Calculated properties

crystal & system & method & remark & result \\
\hline
F⁻ pathway for Si–N cleavage of the SiO_xN_y model cluster Si(NHSiH3)(OSiH3)(OH)-NHSiH3 in water & 1 M etchant, 3 more waters treated explicitly, associative channel & PBE0-D3(BJ)/SMD//B3LYP-D4 & this method missed its lab check & ΔG of the reactant complex vs. separated reactants (25 °C) 19.7 kJ mol⁻¹; ΔG of TS1 for Si-F bond formation at 25 °C with respect to the separate reactants 46.5 kJ mol⁻¹; relative free energy ΔG of the adduct IM1 at 25 °C (separated reactants taken as zero) 27.2 kJ mol⁻¹; relative Gibbs energy of TS2 (hydrogen transfer, 25 °C, separated reactants as zero) 65.7 kJ mol⁻¹; ΔG of the second intermediate vs. separated reactants (adduct, 25 °C) 63.1 kJ mol⁻¹; G(TS3, Si-N breaking + H transfer) − G(separated reactants) at 25 °C 61.4 kJ mol⁻¹ \\
the gas-phase dissociation RuH2F⁺ (rearranged) → RuHF + H⁺ & - & ωB97M-V//ωB97X-D3(BJ) & not checked against measurements; a ground state's spin is unsure & E_diss at 0 K 7.55 eV \\
CFBrI + I⁻ channel of DEA to gaseous CFBrI2 & - & r2SCAN-D4//ωB97X-D3(BJ) & not checked against measurements & thermochemical onset at 0 K -1.35 eV \\
amorphous phase of In-Ga-Zn-O with 1:1:2 cation stoichiometry & Zn atom (with a share of the trapped electrons; neighbours O at 1.95, 2.05 and 2.16 Å; nearest metal Ga at 2.39 Å; 3.61 Å from the defect) at an O vacancy holding one H (charge -1; as H on metal; the missing O was bonded to 1 Ga and 2 Zn; nearest metals Zn at 1.6 Å, Zn at 1.9 Å, Ga at 2.0 Å, Zn at 2.9 Å and Ga at 3.3 Å) & LAK ΔSCF on r2SCAN geometries & not checked against measurements; a learned potential made the glass; it may ionize in a larger cell; metals trap two of the electrons, and in HSE06 such forms are almost never as stable as charge +1; without the cell's charged background, about 0.2 eV higher per unit of positive charge & Zn 2p BE shift vs. mean Zn BE of the defect-free film -0.08 eV \\